Computed values

compound; space group; theory; magnetic moment [μB/atom]
Li2BeO2; Amm2; r2SCAN+rVV10; 0.00
sodium hafnium selenide Na2HfSe3; #12; HSE; 0.00
BiNiReO6; P312; r2SCAN+U; 0.00
mercury palladium vanadium sulfide Hg2Pd3VS6; #164; r²SCAN; 0.00
lithium manganese fluoride LiMnF3; #161; r²SCAN; 0.00
Li3Hg intermetallic; #225; GGA-PBE; 0.00
rubidium antimonide Rb3Sb7; #160; r2SCAN+rVV10; 0.00
MgSiF6 (magnesium fluosilicate); #148; r2SCAN+rVV10; 0.00